First-principles data

At the r2SCAN + Landauer transport level, substitutional Mn on the Al site of the Σ9(221)[11̄0] symmetric tilt grain boundary in CsCl-type NiAl (4.06 solute atoms per nm²) (remark: this method missed its lab check on pure metals' clean boundaries; a lower structure may exist; the functionals differ widely on the added resistance; what a magnetic solute adds depends strongly on the functional; may not be converged) shows a change in specific resistance relative to the clean grain boundary of 0.080 fΩ m², a RA product of 1.19 fΩ m², a ⟨R⟩, average electron reflection probability of 55.8 % and a G/A (Landauer) of 0.4685 ×10¹⁵ S/m².
At the LAK + Landauer transport level, the C-doped Σ11(332)[11̄0] symmetric tilt grain boundary in bcc W (interstitial, 1.06 solute atoms per nm²) (remark: the same calculation in r2SCAN missed its lab check on pure metals' clean boundaries; the functionals differ widely on the added resistance; may not be converged) shows a change in specific resistance relative to the clean grain boundary of -0.13 fΩ m², a RA product of 2.10 fΩ m², a ⟨R⟩, average electron reflection probability of 60.6 % and a G/A (Landauer) of 0.2890 ×10¹⁵ S/m².
At the PBEsol + SOC + Landauer transport level, asymmetric CSL boundary of fcc Ir with an C interstitial, Σ75, 52.2°, (3 4̄ 0)/(2 1̄1 10) (site ranked 82 of 160 from the most stable by a learned potential, 0.9 solute atoms per nm²) (remark: the same calculation in r2SCAN missed its lab check on pure metals' clean boundaries) shows a change in specific resistance relative to the clean grain boundary of 0.021 fΩ m², a RA product of 0.633 fΩ m², a ⟨R⟩ for electrons impinging from the (3 4̄ 0) grain of 55.3 %, a ⟨R⟩ for electrons impinging from the (2 1̄1 10) grain of 54.8 % and a G/A (Landauer) of 0.8699 ×10¹⁵ S/m².
According to r2SCAN + Landauer transport, phosphorus at the Σ13 (320) symmetric tilt boundary about the [001] axis in fcc copper (substituting for Cu, 4.34 solute atoms per nm²) (remark: this method missed its lab check on pure metals' clean boundaries; the solute changed the boundary's structure; may not be converged) has a change in specific resistance relative to the clean grain boundary of 0.413 fΩ m², a RA product of 0.531 fΩ m², a ⟨R⟩, average electron reflection probability of 38.2 % and a G/A (Landauer) of 0.7197 ×10¹⁵ S/m².
At the r2SCAN + Landauer transport level, the Sc impurity in a Σ13 [001](510) symmetric tilt boundary of BCC Mo (substituting for Mo, 1.32 solute atoms per nm²) (remark: this method missed its lab check on pure metals' clean boundaries; may not be converged) shows a change in specific resistance relative to the clean grain boundary of 0.142 fΩ m², a RA product of 0.730 fΩ m², a ⟨R⟩, average electron reflection probability of 47.4 % and a G/A (Landauer) of 0.6489 ×10¹⁵ S/m².